Calculated properties

ordered Cs₀.₅K₀.₅InF₃ (#7) was studied in r2SCAN+rVV10, where its self-trapping energy of the hole polaron equals 1.58 eV and its hole polaron level depth (ε_pol − E_VBM) equals 3.16 eV.

Within DFT-HSE06, Ag₂₃Hg(AsO₄)₇(SO₄) (#5) is found to have a volumetric mass density of 6.45 g/cc and a formation energy with respect to competing phases of 22 meV atom⁻¹.

Within r2SCAN+U+rVV10, MgV₂F₁₂ (#159) is found to have a net magnetic moment μ of 0.00 Bohr magnetons per atom.

Within r2SCANh, La₁₆YIr₁₅O₄₈ (#2) is found to have a calculated bandgap energy of 1.99 eV.

Within r2SCAN+rVV10, Hf₆C₅As₂ (#164) is found to have a cell volume per atom of 14.1 Å3/atom.

Within DFT-r2SCAN, CsRh3O6 (Cm) is found to have an incompressibility of 60 GPa.

Within DD-r2SCANH with spin-orbit coupling, ordered K₀.₅Li₀.₅Ba₀.₅Ca₀.₅H₃ (#216) is found to have a calculated bandgap energy of 4.95 eV.

Mg₁₅AlTe₈Se₈ (#8) was studied in HSEsol, where its net magnetic moment μ equals 0.00 Bohr magnetons per atom.

Within DFT-r2SCAN, the (110) surface plane of La₁₁Rh₄In₉ (#65) is found to have a surface energy per unit area of 0.84 J m-2.

Within DFT-r2SCAN, ordered CuSe₀.₅S₀.₅ (#164) is found to have a net magnetic moment μ of 0.00 Bohr magnetons per atom.

Within r2SCAN, for its lowest face, Ba₂ZnWO₆ (barium zinc tungstate) (#225) is found to have a surface energy of 0.96 J m-2 and a surface IP of 5.79 eV.

Within a hydrogen-like model (on r2SCAN's band mass), a missing oxygen atom in Ruddlesden–Popper Sr₃Ti₂O₇ (remark: a hydrogen-like estimate) is found to have a depth of the deepest anion vacancy level from the nearest band edge (HSE06) of 0.00 eV and a donor level below the CBM (HSE06) of 0.00 eV.

Ag2CdSiTe3Se (Cm) was studied in r2SCAN+rVV10, where its cell volume per atom equals 29.4 Å3/atom.

PdAuBe₂ (#225) was studied in DFT-r2SCAN, where its incompressibility equals 174 GPa.

Within RPBE, the (101̄1) surface plane of Ca₂Pd₃Ag₁₄ (#166) is found to have a ΔE_ads of undissociated CO₂ at the RPBE level of -0.46 eV.

Bi2Mg9O9 (Cmme) was studied in DFT-HSE06, where its calculated bandgap energy equals 0.00 eV.